Computed values

Crystal; Space group; System; Theory; Remark; Result; expt.
Cd3SeS2; No. 44; (100) face, 4.2 Å film; GGA-PBEsol; -; surface energy 0.33 J/m²; -
Co2NiSi6; I4/mmm; (101) surface, 3.7 Å film; GGA-PBEsol; -; work function 4.71 eV; -
Ti3CN2; No. 11; substitutional B on the N site (B_N) (site 1 of 2), 25% B; SCAN; -; density of states within about 0.4 eV of the Fermi level 0.275 states/eV per atom; -
2H-GaS; -; sheet, 1 layer; HSE06@PBE; -; electron affinity 3.48 eV; -
CoNiAs2; No. 58; (001) face, 7.2 Å film; GGA-PBEsol; doubtful: it includes the strain energy of another functional's geometry; surface energy 1.29 J/m²; -
beta-tin Si; I41/amd; (001) surface, 4.6 Å film; CHGNet 0.3.0 (machine-learned potential); -; surface energy 0.51 J/m²; Si (Fd-3m): surface energy = 1.24 J/m² (single crystal, solid-vapour)
WMoS2Te2; No. 8; sheet, 1 layer; GLLB-SC; -; hole mass (harmonic mean over directions) 0.526 m_e; -
LaSO; No. 64; (110) face, 13.4 Å film; r²SCAN; -; "mean distance to the nearest neighbour 2.231 Å; distance between the film's outermost nuclei 12.69 Å; shortest distance between two atoms 2.090 Å"; -
PtMo3Te4Se4; No. 6; -; vdW-DF; -; density of states within about 0.4 eV of the Fermi level 0.361 states/eV per atom; -
ScAlO3; No. 155; substitutional In on the Al site (In_Al), 1 in 8; GGA-PBEsol; doubtful; substitution energy 3.69 eV; -
HfZrS2Te2; -; neutral Te-site vacancy (V_Te) (next to 1 Hf and 2 Zr) in a sheet, 36-atom cell; GGA-PBEsol; doubtful: the moment doesn't fit the electron count, so bands are partly filled on this k-mesh; "net spin moment of the cell 1.492 μB; largest spin moment on one atom 0.139 μB"; -
rhombohedral Al4C3; R-3m; P substituting for C (5-fold site), under +1.5% of biaxial strain in the (0001) plane, 1 in 12; LDA; doubtful: it includes the strain energy of another functional's geometry; substitution energy 1.29 eV; -
PtNiGeSi; No. 31; (100) face, 5.3 Å film; LDA; -; work function 4.80 eV; -
W2MoS8O; No. 65; -; PET-MAD-S 1.6 (machine-learned potential); -; "shear modulus (Hill average) 52.54 GPa; Young's modulus (Hill average) 131.9 GPa; highest zone-centre vibration of the computed cell 532.3 cm⁻¹"; -
Na3In2CoO6; No. 12; -; HSE06; -; calculated smallest direct gap 4.297 eV; -
VOCl; No. 59; sheet, 2 layers; PBE+D3(BJ); doubtful: differences from other cells or methods may come from unequal k-meshes, smearings or other settings; "height between the outermost atoms 13.06 Å; mean spacing of the layers 7.864 Å"; -